Calculated properties

- Cd6S5Se (space group C222), neutral Se-on-S antisite (site 2 of 3), 24-atom cell: HSE06 calculated maximum gap around the Fermi energy 1.969 eV, calculated HOMO-LUMO gap 1.969 eV